Calculated properties

Task: estimate the RPA, on RPBE's structures result for the (100) surface of Pd2GaSb (space group P21/c).
Answer: ΔE_ads of CO at the RPA level -0.40 eV